{"formula": "Ca2 Ga1 O6 Sb1", "sg": "C2/m", "xc": "HLE17", "electron band mass [m₀]": 0.43}
{"formula": "In2GaAl2Sb5", "sg": "R3m", "xc": "HISS", "theoretical direct gap Eg,dir [eV]": 0.916, "hole effective mass mh* harmonically averaged over directions [m₀]": 0.144}